First-principles data

hydroxylated α-cristobalite SiO2(101) (single silanols, 4.9 OH/nm²), reaction O-Zr(NEtMe)3* → O-Zr(NEtMe)(NMeCHMe)* + HNEtMe (hydrogen transfer between ligands; following O-H* + Zr(NEtMe)4 → O-Zr(NEtMe)3* + HNEtMe; the grafted Zr is bonded to one O and one OH of the surface), 1.63 nm² supercell by HSE06-D3(BJ)//r²SCAN+rVV10 => theoretical band gap of the thin slab before the reaction step (surface states included) 4.35 eV, vacuum-aligned highest occupied eigenvalue of the initial slab -5.37 eV, energy of the slab's lowest unoccupied state relative to the vacuum level before reaction -1.02 eV, theoretical thin-slab band gap including surface states at the transition state 3.89 eV